* Ni (Fm-3m, #225), isolated [110] wire in vacuum, 0.87 nm in diameter,, 14 atoms per unit cell: r²SCAN on rescaled PBEsol geometries (remark: this method missed its lab check on elements' work functions) Φ 4.52 eV
* Ru(10-10) + 2.2 N/nm² (adsorbed on the bare surface), lateral cell area of 0.92 nm²: r²SCAN+rVV10 (remark: r2SCAN+rVV10's magnetism here may be an artefact; this method missed its lab check on level shifts) electron work function 5.15 eV, work function change upon surface modification 0.29 eV
* PtAl (P213, #198), free-standing (100) slab, 0.73 nm thick,, 6-atomic-layer slab, both surfaces Al/Pt-terminated and cut 0.92 Å above the next Al/Pt layer, ordered H adlayer on the top surface at 4.2 atoms/nm²: RPBE on rescaled r²SCAN geometries (remark: this method missed its lab check on elements' work functions) average work function of the top and bottom surfaces 4.64 eV
* Ru2Al3 (I4/mmm, #139), isolated [110] wire in vacuum, 1.21 nm in diameter,, wire stoichiometry Al22Ru15, 37 atoms in the 1D unit cell: PBEsol on rescaled r²SCAN geometries (remark: this method missed its lab check on elements' work functions) Φ 4.27 eV
* W(110) + 7.1 S/nm² (adsorbed on the bare surface), lateral cell area of 0.85 nm²: rev-vdW-DF2//r²SCAN+rVV10 (remark: r2SCAN+rVV10 missed its lab check on level shifts) electron work function 5.02 eV, work function change upon surface modification 0.03 eV
* Ti (P63/mmc, #194), isolated [2-1-10] wire in vacuum, 0.61 nm in diameter,, 5 atoms per unit cell: RPBE on rescaled r²SCAN geometries (remark: this method missed its lab check on elements' work functions; partly reconstructed from the ideal cut) Φ 3.49 eV
* initially bare ZrN(100), after replacing 7.2 N per nm² by 3 F each, 0.84 nm² cell: r²SCAN+rVV10 (remark: a rebuilt layer, which a real surface needn't reach) electron work function 5.05 eV, work function change upon surface modification 2.76 eV
* Co (P63/mmc), free-standing 1.52 nm diameter [2-1-10] nanowire, 43 atoms per repeat: RPBE on rescaled PBEsol geometries (remark: this method missed its lab check on elements' work functions) Φ 4.45 eV
* Al3Hf (I4/mmm), free-standing 0.66 nm thick (001) film, D022 structure, 3 atomic layers, both faces Al-terminated: RPBE on rescaled r²SCAN geometries (remark: this method missed its lab check on elements' work functions) Φ 4.20 eV
* Al3Ir (P63/mmc, #194), isolated [2-1-10] wire in vacuum, 1.35 nm in diameter,, wire stoichiometry Al30Ir10, 40 atoms in the 1D unit cell: RPBE on rescaled r²SCAN geometries (remark: this method missed its lab check on elements' work functions) Φ 4.33 eV
* Ag(111) + 10.4 F/nm² (adsorbed on the bare surface), lateral cell area of 0.86 nm²: r²SCAN+rVV10 (remark: a rebuilt layer, which a real surface needn't reach; this method missed its lab check on level shifts) electron work function 6.29 eV, work function change upon surface modification 1.79 eV
* Al(100) + 9.4 Br/nm² (adsorbed on the bare surface), lateral cell area of 1.27 nm²: RPBE//r²SCAN+rVV10 (remark: a rebuilt layer, which a real surface needn't reach; r2SCAN+rVV10 missed its lab check on level shifts) electron work function 5.25 eV, work function change upon surface modification 1.01 eV
* cyclopentadienyl on the Ir(100) surface, simulation cell of 1.86 nm² in the surface plane: rev-vdW-DF2 work function Φ at 2.1 nm⁻² 4.05 eV, Bader net charge per adsorbed species (mean) at 2.1/nm² -0.24 e, work function Φ at 2.7 nm⁻² 3.85 eV, Bader net charge per adsorbed species (mean) at 2.7/nm² -0.28 e, work function Φ at 3.2 nm⁻² 3.73 eV, Bader net charge per adsorbed species (mean) at 3.2/nm² -0.32 e
* TaC (Fm-3m, #225), free-standing (111) slab, 2.97 nm thick,, 23 atomic layers, symmetric Ta termination: PBEsol on rescaled r²SCAN geometries (remark: this method missed its lab check on elements' work functions) Φ 4.81 eV
* MoP (P-6m2, #187), free-standing (0001) slab, 3.02 nm thick,, 19 atomic layers, Mo-terminated on both sides, ordered O adlayer of 5.5 atoms/nm² on the top surface: RPBE on rescaled r²SCAN geometries (remark: this method missed its lab check on elements' work functions) average work function of the top and bottom surfaces 4.28 eV
* Pd2Al3 (P-3m1, #164), isolated [2-1-10] wire in vacuum, 1.2 nm in diameter,, wire stoichiometry Al18Pd12, 30 atoms in the 1D unit cell: PBEsol on rescaled r²SCAN geometries (remark: this method missed its lab check on elements' work functions) Φ 4.34 eV